Computed values

According to r²SCAN, Bi1 Li2 O6 Sb1 (space group C2) has an ε_elec from r2SCAN of 3.74.